DFT results

compound	symmetry	functional	remark	formation enthalpy [eV per atom]
PtGe2SSe2	P3m1	GGA-PBEsol	-	-0.16
BaRh2Sn	P6_3/mmc	r2SCAN meta-GGA	-	-0.49
Mg4Li3Ge	R-3m	PET-MAD-S 1.6 (machine-learned potential)	-	-0.10
NaCaSb	F-43m	RPA@r2SCAN	-	-0.91
nickel(IV) oxide	P4_2/mnm	HSE06 hybrid DFT	doubtful: it includes the strain energy of another functional's geometry	-0.52
WMoRu5Ag	Amm2	r2SCAN+rVV10	doubtful: it includes the strain energy of another functional's geometry	0.15
Ir3Pd5	Cmmm	PET-MAD-S 1.6 (machine-learned potential)	-	0.17
BeMg2SeTe2	Imm2	r2SCAN meta-GGA	-	-0.92